DFT results

| compound | system | theory | remark | interlayer shear mode (SM) frequency for rigid layers [1/cm] | rigid-layer compressional mode frequency [1/cm] |
|---|---|---|---|---|---|
| bilayer of α-In2Se3 (fourfold side down) on α-In2Se3 (fourfold side up) in AcBbA CbBaC stacking | site order: bottom to top, uppercase = anion | optB86b-vdW | not checked against measurements | 13.4 | 20.7 |